DFT results

We ran GGA-PBEsol on CdHgZn2S4 (P3m1) and found that its elastic constant C13 is 47.13 GPa, its elastic constant C33 is 127.8 GPa, its elastic constant C44 is 19.90 GPa, its Poisson's ratio νH in the Hill approximation is 0.346, its polycrystalline longitudinal sound velocity is 4.245 km s⁻¹ and its transverse elastic wave velocity in the polycrystal is 2.059 km s⁻¹.
We ran GGA-PBE on neutral Te on the Au site in AuGaGeTe4 (I-4) (35-atom cell, from the pure elements) and found that its E_form is 1.73 eV.
When NbVSn2O8 (Immm) is calculated with SevenNet-0 (machine-learned potential), the θD from the mean sound velocity is 470.9 K.
When AIS (P3m1) is calculated with GGA-PBEsol, the heat of formation is -0.34 eV atom⁻¹.